Computed values

MACE-MPA-0 (machine-learned potential) gives HfNb9 [P4/mmm, No. 123] a volume per atom of 18.7 Å^3/atom.
DFT (r2SCAN) predicts that Mn2FePtPd2 [P4mm, No. 99] (uniaxial strain ε = +3% along [110]) (remark: not the ground state) has a volume per atom of 14.8 Å^3/atom.
OFR2 gives Zr2CrWTa4C8 [P-1, No. 2] a mean density of states in a window of roughly ±0.4 eV centred on EF of 0.326 states/eV per atom, a degree of spin polarisation around EF of -0.96 % and a highest spin moment of any atom of 2.316 μB.
BEEF-vdW gives full-Heusler VCo2Ga a computed band gap of 0.00 eV.